First-principles data

Task: estimate the PBE+U result for TlMnFeF6 [C2/c].
Answer: lattice constant a 10.67 Å, lattice constant b 10.76 Å, lattice constant c 7.514 Å and β of the conventional cell 134.6 °

Q: What does DFT-PBE give for PbCdTe$_{2}$ [R-3m]?
A: The lattice constant a is 4.480 Å, the lattice constant c is 21.87 Å, the density is 7.531 g/cm³ and the mean distance to the nearest neighbour is 3.121 Å.

Q: What does DFT-PBEsol give for ordered Ni$_{3}$Ga$_{0.5}$Al$_{0.5}$ [P4/mmm]?
A: The lattice constant a is 3.523 Å, the lattice constant c is 7.051 Å, the density is 8.516 g/cm³, the mean distance to the nearest neighbour is 2.490 Å, the shortest distance from Ga to its first shell of neighbours is 2.491 Å and the longest distance from Ga to its first shell of neighbours is 2.495 Å.

Q: What does PBE+D3(BJ) give for ordered W$_{0.5}$Mo$_{0.5}$S$_{0.5}$Se$_{1.5}$ [P3m1]?
A: The lattice constant a is 3.245 Å, the lattice constant c is 12.60 Å, the density is 7.930 g/cm³ and the mean distance to the nearest neighbour is 2.490 Å.

Task: estimate the DFT-PBE result for SrIrCoAs2 [P3221].
Answer: lattice constant a 6.813 Å and lattice constant c 7.286 Å

Task: estimate the DFT-PBE result for VMnNiSn [F-43m] (at 16 GPa).
Answer: lattice constant a 5.895 Å, density 9.186 g/cm³, mean distance to the nearest neighbour 2.553 Å and mean distance from the Sn site to its 8 nearest neighbours 2.553 Å

Task: estimate the DFT-PBE result for C40 TaSi2 [P6422].
Answer: lattice constant a 4.807 Å, lattice constant c 6.594 Å, density 8.952 g/cm³ and mean distance to the nearest neighbour 2.583 Å
In experiments on it, a = 4.77, c = 6.55 Å (C40) and the density is 9.14 g/cm³ (given as specific gravity).

Task: estimate the r2SCAN+D3(BJ) result for ordered GaSe$_{0.5}$S$_{0.5}$ [P6$_{3}$mc] (-0.5% biaxial strain in the (0001) plane).
Answer: lattice constant a 3.647 Å, lattice constant c 15.83 Å, density 4.561 g/cm³, mean distance to the nearest neighbour 2.387 Å, shortest distance from Ga to its first shell of neighbours 2.349 Å and longest distance from Ga to its first shell of neighbours 2.430 Å

Task: estimate the DFT-r2SCAN result for HfNb$_{2}$N$_{3}$ [I4/mmm] (+0.5% biaxial strain in the (110) plane).
Answer: lattice constant a 3.143 Å, lattice constant c 13.64 Å, density 10.01 g/cm³, mean distance to the nearest neighbour 2.189 Å, shortest distance from N to its first shell of neighbours 2.169 Å and longest distance from N to its first shell of neighbours 2.448 Å

Q: What does DFT-r2SCAN give for K$_{3}$TaNb$_{2}$O$_{9}$ [Amm2] (+1.5% biaxial strain in the (100) plane)?
A: The lattice constant a is 3.950 Å, the lattice constant b is 17.33 Å, the lattice constant c is 5.791 Å, the density is 5.263 g/cm³, the mean distance to the nearest neighbour is 2.076 Å and the shortest distance from K to its first shell of neighbours is 2.744 Å.

Q: What does DFT-PBE give for NbSiC$_{2}$ [P3m1] (+1.2% biaxial strain in the (11-20) plane)?
A: The lattice constant a is 3.242 Å, the lattice constant c is 11.15 Å, the density is 4.792 g/cm³, the mean distance to the nearest neighbour is 1.983 Å, the shortest distance from Nb to its first shell of neighbours is 2.039 Å and the longest distance from Nb to its first shell of neighbours is 2.212 Å.

Task: estimate the DFT-PBE result for LiBaBi [P-62m] (+1% uniaxial strain along [0001]).
Answer: lattice constant a 8.361 Å, lattice constant c 5.127 Å, density 5.669 g/cm³, mean distance to the nearest neighbour 3.345 Å, shortest distance from Bi to its first shell of neighbours 3.243 Å and longest distance from Bi to its first shell of neighbours 3.580 Å